Computed values

PBEsol (partly with r2SCAN force constants) + T-matrix and Boltzmann transport predicts that a F-on-P substitution in gallium(III) phosphide (GaP) (charge +2, F relaxed off the site, no free-carrier scattering) (remark: the same calculation in r2SCAN missed its lab check on dopants that give free carriers; the defect's scattering is probably a little low) has a lattice contribution to the thermal conductivity at 300 K with 1 × 10¹⁷ defects per cm³ of 95.3 W m⁻¹ K⁻¹, a phonon heat conductivity for 1 × 10¹⁸ defects per cubic centimetre at 300 K of 85.4 W m⁻¹ K⁻¹, a lattice thermal conductivity at 300 K for a defect concentration of 1 × 10¹⁹ cm⁻³ of 56.9 W m⁻¹ K⁻¹, a lattice thermal conductivity at 300 K for a defect concentration of 1 × 10²⁰ cm⁻³ of 26.0 W m⁻¹ K⁻¹ and a lattice thermal conductivity (LTC) with 1 × 10^21 defects/cm^3 at T = 300 K of 9.59 W m⁻¹ K⁻¹. HSE06 gives C on Si's site next to S on Si's site in diamond cubic Si in Fd-3m (charge +1, spin 1/2, about C3v symmetry, nucleus: Si with 4 Si at 2.35 to 2.37 Å, 3.37 Å from the atom with the most spin, mean of 3 alike) (remark: sensitive to the k-mesh; rough, as it's sensitive to the k-mesh; the isotropic part lacks core polarization) a ²⁹Si principal hyperfine coupling constant (smallest in magnitude) of -27.3 MHz, a ²⁹Si principal hyperfine coupling constant (intermediate in magnitude) of -28.1 MHz and a largest-magnitude principal component of A(²⁹Si) of -46.6 MHz. PBEsol on r2SCAN geometries predicts that an Ir atom occupying an Ru site in amorphous Ru₄₆W₂₈N₂₆ (mean over sites) (remark: not checked against measurements; a learned potential made the glass; some hops end in hardly any well; only 2 sites gave a value; sites were chosen for an easy hop of the host's atom) has a ΔE‡ for the hop into a neighboring Ru vacancy of 0.82 eV and an excess activation energy of vacancy-mediated hopping over Ru's own (hop barrier difference less vacancy binding) of -0.09 eV. RPBE + Boltzmann transport with electron-phonon scattering predicts that the Ti-Ag compound Ti₂Ag in I4/mmm, tetragonal (remark: the same calculation in r2SCAN missed its lab check on Hall coefficients for a constant mean free path) has an ordinary Hall effect (OHE) coefficient in a weak a-axis magnetic field at 295 K (negative for electrons) of 1.81 ×10⁻¹⁰ m³/C, a R_H (ordinary, B → 0, B ∥ c, T = 295 K, negative if electron-like) of 2.28 ×10⁻¹⁰ m³/C, an orientationally averaged weak-field ordinary Hall coefficient at 295 K of 1.97 ×10⁻¹⁰ m³/C and a phonon-limited μ_H at 295 K (from directional averages) of 7.5 cm² V⁻¹ s⁻¹. optB88-vdW on rev-vdW-DF2 geometries gives an ordered monolayer of the phosphonic acid C10H6F17O3P (R-PO(OH)2 → RPO3* + H2, R = 1H,1H,2H,2H-perfluorodecyl) on clean ruthenium (0001) surface (3.17 molecules per nm², 2 per cell) (remark: not checked against measurements; noisy by about 0.05 eV) a surface work function prior to functionalisation of 5.32 eV. RPBE predicts that a Ru-on-Al substitution in Ni-Al compound Ni₂Al₃ in P3̄m1, trigonal (the 1a Al site) (remark: not checked against measurements; it's magnetic in only some functionals) has a relative formation energy of Ru (most stable site = 0) under extreme Ni-rich conditions, at which a native defect forms at no energy cost of 3.04 eV, a relative formation energy of Ru (most stable site = 0) under extreme Al-rich conditions, at which a native defect forms at no energy cost of 3.88 eV and a formation energy relative to the most stable Ru site, at the midpoint of the chemical potential range of 3.34 eV. rev-vdW-DF2//r2SCAN+rVV10 gives the reaction N-H* + B2H6 → N-B2H5* + H2 (first ligand exchange) on β-phase Si₃N₄(0001) with surface group densities of 6.0 nm⁻² (NH₂) and 6.0 nm⁻² (NH) (1.50 nm² cell) (remark: not checked against measurements) an adsorption energy of the reactant before it reacts (negative values mean binding) of -0.30 eV and a reaction energy ΔE, separated reactants → separated products, at the most favorable site found of -1.29 eV. transition-state theory on ωB97M-V//r2SCAN+rVV10 predicts that benzenethiol adsorbed on methylated a-SiO₂ (SiOCH model) with 2.8 Si-CH₃ and 1.4 OH per nm² (1.45 nm² cell, gas at 10 Pa) (remark: not checked against measurements; one patch of a glass that a learned potential made; the slab may have a lower form) has a log10 of the equilibrium fractional coverage by the intact molecule at 250 °C, ignoring reactions of -5.3. r2SCAN predicts that hydrogen at the coincidence-lattice interface between the (110) face of Mo and the (0001) face of Ti (one solute atom per 1.05 nm², matched at 15:14 surface cells, rotated by 0.4°, Ti strained by 1.4% and -0.6%) (remark: not checked against measurements; an idealized interface, with no sites tried inside the Ti; the partner has distorted; the host has moments that may be an artifact) has a free-surface segregation energy from an interstitial site in bulk Mo (negative if bound) (solute on the Ti fracture surface) of -1.79 eV. r2SCAN gives an O atom (bonded to 3 Ga; 3.01 Å from the defect) at interstitial H (charge +1; as a hydroxyl; nearest metals Ga at 2.3 Å, Ga at 2.6 Å, Ga at 2.7 Å, Ga at 2.8 Å and Ga at 2.9 Å) in Ga₂O₃ in the amorphous phase (remark: not checked against measurements; a learned potential made the glass; includes a lasting rearrangement of the glass; without the cell's charged background, about 0.2 eV higher per unit of positive charge; with the core hole its sign may differ) an initial-state O 1s core-level shift (CLS) from the mean O binding energy in the defect-free film of 0.46 eV and a defect-induced initial-state shift in the O 1s binding energy of the same atom of 0.08 eV. r2SCAN+rVV10//rev-vdW-DF2 gives the reaction MoCp2Cl2* + Si(CH3)3* → MoCp2Cl* + SiCl(CH3)3* on Mo(110) (remark: the same calculation in rev-vdW-DF2 missed its lab check; the barrier may be far too high, as the path may not begin at the reactant's lowest pose) an activation energy relative to the separately adsorbed reactants of 2.98 eV. ωB97M-V/C-PCM//B3LYP-D4 gives the Ge(GeH₃)₂(OH)-GeH₃ + CH3COOOH reaction (aqueous Ge-Ge oxidation, cluster model of Ge) (3 further explicit waters, etchant at 1 mol/L, one-step oxidation) (remark: this method missed its lab check) a Gibbs free energy of the reactant complex relative to the separated reactants at 25 °C of 27.3 kJ/mol and a ΔG of the product complex vs. separated reactants (25 °C) of -352.1 kJ/mol. PW6B95-D3(BJ)//ωB97X-D3(BJ) predicts that gaseous PtHF5 (remark: the singlet is spin-contaminated, so the true gap may be twice this; a species has a lower, rearranged form; strong spin-orbit coupling is left out) has a S–T gap (E_singlet − E_triplet) of 27.7 kJ/mol. binary-encounter-Bethe (BEB) theory on Hartree-Fock orbitals with an ωB97M-V threshold gives gaseous SnCl2(NH3) (name: amminedichlorotin) (remark: not checked against measurements) a peak electron-impact total ionization cross section (TICS) of 13.5 Å² and a peak position of the electron-impact ionization cross section of 65 eV. r2SCAN-D4//PBE0-D3(BJ) predicts that the gas-phase reaction AlMeCl2 + H2O → AlMeCl(OH) + HCl (remark: not checked against measurements) has a reaction enthalpy ΔH_r at T = 298 K of 18.0 kJ/mol. r2SCAN gives a Ga dangling bond (backed by three N) with added H near the interface of SiO2 on GaN(1-100) (0.6 Å into the GaN from interface 1) (remark: one site in one model; a lower structure may be missing; the passivant doesn't stay bonded at the defect; the defect moves or rebonds away from this site; not checked against measurements) a binding energy (positive if bound) relative to interstitial H 5.7 Å into the GaN (Fermi level at the VBM of GaN) of 1.14 eV and a binding energy (positive if bound) relative to interstitial H 5.7 Å into the GaN (Fermi level at mid-gap of GaN) of 1.14 eV.